First-principles data

According to r²SCAN+rVV10, VMnTe4 (space group P2/m, no. 10) has a ΔH_f of -0.44 eV per atom.